Calculated properties

At the hybrid DFT (HSE06) level, Sc2VO5 (space group P1) (remark: the magnetic order is undecided) shows a total magnetic moment per atom of 0.1 μB per atom.
At the DFT (r2SCAN) level, the magnesium mercury telluride MgHgTe2 (space group I-42d) shows a mean atomic volume of 35 Å³ per atom.
According to r2SCAN+rVV10, beta-BiI (space group C2/m) has a total magnetic moment per atom of 0.0 μB per atom.
At the DFT (r2SCAN) level, the (231) face of Ni4Ir intermetallic (space group I4/m) shows a surface energy per unit area of 2.4 J/m2.
According to r2SCAN+rVV10, the cadmium gallium selenide Cd3Ga2Se6 (space group R3) has a mean atomic volume of 27 Å³ per atom.
According to r2SCANh, ordered inverse spinel Mn2TiO4 has an electronic band gap (r2SCANh hybrid meta-GGA) of 2.29 eV and a r²SCANh direct–fundamental gap difference of 0.09 eV.
At the DFT (r2SCAN) level, La2ZnGa3 intermetallic (space group Fmmm) shows a density of 6.39 g/cc, an E_hull (compound itself excluded from the hull) of 17 meV atom⁻¹, a cohesive energy (E_coh) of 3.68 eV per atom and an electronic density of states at the Fermi level N(E_F) of 0.55 per eV per atom.
At the DFT (r2SCAN) level, the tantalum boride Ta3B2 (space group P4/mbm) shows a mean atomic volume of 13 Å³ per atom.
At the DFT (r2SCAN) level, the (10-17) face of zinc manganese titanium oxide ZnMnTi2O6 (space group R3) shows a surface energy per unit area of 0.9 J/m2.
According to DFT (r2SCAN), the (101) face of perovskite CaSnO3 has a surface energy per unit area of 1.4 J/m2.
According to DFT (r2SCAN), the (11-22) face of hafnium silicide Hf5Si3 (space group P63/mcm) has a surface energy per unit area of 2.0 J/m2.
According to DFT (r2SCAN), PbZrO4 (space group I41/a) has a density of 8.24 g/cc, an E_hull (compound itself excluded from the hull) of 47 meV atom⁻¹ and a cohesive energy (E_coh) of 5.62 eV per atom.
At the DFT (r2SCAN) level, Cu2Mn3O8 (space group C2/m) shows a largest atomic magnetic moment of 2.50 Bohr magnetons, a μ_0M_s of 0.00 T and a ferromagnetic stabilization energy relative to the lowest competing magnetic order of -2 meV per magnetic atom.
According to r2SCAN+rVV10, the (031) face of As4S3 (space group Pnma) has a surface energy per unit area of 0.2 J/m2.
At the DFT (r2SCAN) level, Ni3Rh13 intermetallic (space group Amm2) shows a density of 11.74 g/cc, an E_hull (compound itself excluded from the hull) of 54 meV atom⁻¹, a cohesive energy (E_coh) of 5.24 eV per atom and an electronic density of states at the Fermi level N(E_F) of 1.31 per eV per atom.
At the DFT (r2SCAN) level, the bismuth scandium oxide Bi3ScO6 (space group Ia-3) shows a density of 8.09 g/cc, an E_hull (compound itself excluded from the hull) of 123 meV atom⁻¹ and a cohesive energy (E_coh) of 4.60 eV per atom.
At the DFT (r2SCAN) level, Rb2Mg3H8 (space group R-3m) shows a first-step weight loss due to H2 release of 0.80 %.
According to hybrid DFT (HSE06), K2AlH4F (space group P4/mmm) has a theoretical smallest valence-to-conduction band separation at the same k-point of 3.73 eV.
According to DFT (r2SCAN), the calcium aluminum oxide CaAl2O4 (space group P21/c) has a density of 3.00 g/cc, an E_hull (compound itself excluded from the hull) of 10 meV atom⁻¹ and a cohesive energy (E_coh) of 6.26 eV per atom. In experiments on it, the density is 2.98 g/cm³.
According to r2SCAN+rVV10, the (210) face of rock-salt SnSe (remark: perhaps lowered by a distortion) has a surface energy per unit area of 0.3 J/m2.
According to PBEsol+DMFT at 600 K with a fixed double counting, paramagnetic, the niobium cobalt boride NbCo2B4 (space group Immm) has a paramagnetic DMFT band gap of 0.0 eV, a DMFT mass enhancement of 1.27, a Sommerfeld constant per formula unit calculated within DMFT of 6.0 mJ/(mol K²), a largest instantaneous local magnetic moment along one axis from DMFT of 1.67 Bohr magnetons and a largest PM-state long-lived site magnetic moment along one axis calculated with DMFT of 0.11 Bohr magnetons.
According to DFT (r2SCAN), K2ZnSiTe4 (space group C2/c) has a density of 4.00 g/cc, an E_hull (compound itself excluded from the hull) of 7 meV atom⁻¹ and a cohesive energy (E_coh) of 2.85 eV per atom.
According to r2SCAN+U, Cu2CoO4 (space group Fd-3m) has a largest atomic magnetic moment of 2.29 Bohr magnetons, a μ_0M_s of 0.16 T, a magnitude of the spin polarization at the Fermi level of 13 % and a ferromagnetic stabilization energy relative to the lowest competing magnetic order of -108 meV per magnetic atom.
According to GW (G0W0@HSE06), the magnesium cadmium selenide MgCdSe2 (space group P-4m2) has a theoretical band gap of 3.3 eV.